Calculated properties

formula	symmetry	system	functional	remark	result
nickel silicide (NiSi)	#62	0.2 at.% Si-rich	PBEsol + dilute-defect thermodynamics	the same calculation in r2SCAN missed its lab check on diffusion in compounds; a lower path may exist	effective activation energy at 300 °C of diffusion by the Ni vacancy, formation plus migration (along c) 2.61 eV; effective activation energy at 300 °C of diffusion by the Ni antisite-vacancy pair, formation plus migration (along c) 8.65 eV; effective activation energy at 300 °C of diffusion by the Si antisite-vacancy pair, formation plus migration (along c) 2.15 eV; effective activation energy at 300 °C of diffusion by the divacancy, formation plus migration (along c) 3.53 eV
nickel silicide (Ni3Si)	#221	0.2 at.% Ni-rich	r²SCAN + dilute-defect thermodynamics	this method missed its lab check on diffusion in compounds; uses lower magnetic states in which it wasn't relaxed	effective activation energy at 300 °C of diffusion by the Ni vacancy, formation plus migration 2.83 eV; effective activation energy at 300 °C of diffusion by the Si vacancy, formation plus migration 3.58 eV; effective activation energy at 300 °C of diffusion by the Ni antisite-vacancy pair, formation plus migration 3.26 eV; effective activation energy at 300 °C of diffusion by the Si antisite-vacancy pair, formation plus migration 4.70 eV; effective activation energy at 300 °C of diffusion by the divacancy, formation plus migration 3.84 eV; effective activation energy at 300 °C of diffusion by the Ni interstitial, formation plus migration 3.57 eV
nickel silicide (Ni2Si)	#62	0.2 at.% Ni-rich	PBEsol + dilute-defect thermodynamics	the same calculation in r2SCAN missed its lab check on diffusion in compounds	effective activation energy at 300 °C of diffusion by the Ni vacancy, formation plus migration (along c) 2.33 eV; effective activation energy at 300 °C of diffusion by the Si antisite-vacancy pair, formation plus migration (along c) 5.68 eV; effective activation energy at 300 °C of diffusion by the Ni interstitial, formation plus migration (along c) 3.40 eV; effective activation energy at 300 °C of diffusion by the Si interstitial, formation plus migration (along c) 5.75 eV
Al3Ni	Pnma	0.2 at.% excess Al	RPBE + dilute-defect thermodynamics	the same calculation in r2SCAN missed its lab check on diffusion in compounds; a lower path may exist	effective activation energy at 300 °C of diffusion by the Ni vacancy, formation plus migration (along c) 2.38 eV; effective activation energy at 300 °C of diffusion by the Al antisite-vacancy pair, formation plus migration (along c) 2.65 eV; effective activation energy at 300 °C of diffusion by the Ni antisite-vacancy pair, formation plus migration (along c) 4.82 eV